Calculated properties

formula; symmetry; method; result
Ba3SrTa2O9; P321; r²SCAN; "D_calc 7.19 g cm⁻³; E_coh per atom 6.57 eV/atom"
InNi2Sc2; No. 65; r²SCAN; "D_calc 6.16 g cm⁻³; energy relative to competing phases 6 meV/atom; E_coh per atom 4.49 eV/atom; total density of states (TDOS) at EF 0.58 per eV per atom"
Ge5Sb2Te5; Cm; r2SCAN+D4; D_calc 6.07 g cm⁻³
OsZnPb2O6; No. 12; r²SCAN; "D_calc 10.11 g cm⁻³; energy relative to competing phases 35 meV/atom; E_coh per atom 4.49 eV/atom; total density of states (TDOS) at EF 0.25 per eV per atom"